DFT results

Crystal, System, Method, Remark, Initial-state O 1s core-level binding energy shift relative to the O average in the defect-free film [eV], "O 1s binding energy shift in the initial-state approximation, relative to the same atom without the defect [eV]"
low-density amorphous structure of InGaZnO4 at 5.53 grams per cubic centimetre, "O atom (bonded to 1 In and 3 Zn; 3.88 Å from the defect) at an O vacancy holding one H (charge -1; as H on metal; the missing O was bonded to 1 Ga and 3 Zn; nearest metals Zn at 2.0 Å, Ga at 2.2 Å, Zn at 2.5 Å, Zn at 2.5 Å and Zn at 2.7 Å)", r2SCAN, "not checked against measurements; a learned potential made the glass; it may ionize in a larger cell; metals trap two of the electrons, and in HSE06 such forms are almost never as stable as charge +1; without the cell's charged background, about 0.2 eV higher per unit of positive charge; with the core hole its sign may differ", -0.17, -0.58